{"compound": "AgHf₂Pd₃Zr₆", "space_group": "P4/mmm", "method": "r2SCAN meta-GGA", "G-modulus [GPa]": 50, "elastic modulus [GPa]": 132}
{"compound": "CaMo₅O₈", "space_group": "P2₁/c", "method": "HSE06 hybrid DFT", "calculated band gap Eg [eV]": 0.7}
{"compound": "Al₂GaSb₃", "space_group": "Cc", "system": "(331̄) facet", "method": "r2SCAN+rVV10", "surface energy [J m⁻²]": 0.7}
{"compound": "BiNiPr", "space_group": "F4̄3m", "method": "HSE06 hybrid DFT", "remark": "4f levels left out", "calculated direct gap Eg^dir [eV]": 1.38}
{"compound": "magnesium boron nitride", "space_group": "P4/mmm", "method": "HSE06 with spin-orbit coupling", "minimum direct gap minus fundamental gap from HSE06 with spin-orbit coupling [eV]": 0.23, "decrease in the HSE06 bandgap on including SOC [eV]": 0.00}
{"compound": "Cu₂Si₂Zr", "space_group": "I4/mmm", "system": "(103) facet", "method": "r2SCAN meta-GGA", "work function [eV]": 4.4}
{"compound": "chalcopyrite CdSnP2", "space_group": "I-42d", "method": "HSE06 hybrid DFT", "calculated direct gap Eg^dir [eV]": 1.20, "calculated band gap with SOC [eV]": 1.19, "lab value": "band gap = 1.2 eV, band gap = 1.16 eV (chalcopyrite, 300 K, direct, undoped)"}
{"compound": "C₃Sc₄", "space_group": "I4̄3d", "system": "(100) facet", "method": "band alignment in G0W0 (on r2SCAN's bands)", "IP (G0W0, most stable surface) [eV]": 3.39, "G0W0 electron affinity [eV]": 2.40}
{"compound": "Ca2ZnGe2O7", "space_group": "P-421m", "method": "r2SCAN meta-GGA", "ion-clamped dielectric constant (r²SCAN)": 3.13}
{"compound": "ordered GeSe₀.₂₅S₀.₇₅", "space_group": "P1̄", "system": "cobalt at the germanium position", "method": "r2SCAN+rVV10, against HSE06's band edges", "acceptor level above the VBM [eV]": 0.65, "depth of the defect's deepest level from the nearer band edge [eV]": 0.65}
{"compound": "AsCNb₂ MAX phase", "system": "(0001) facet", "method": "the study of adsorption in the RPA (on RPBE's orbitals and structures)", "RPA site-preference energy of CO (top minus best other site) [eV]": 0.35}
{"compound": "La₂OSc₂", "space_group": "P4/mmm", "system": "(111) facet", "method": "r2SCAN+rVV10", "remark": "perhaps lowered by a distortion", "surface energy [J m⁻²]": 1.4}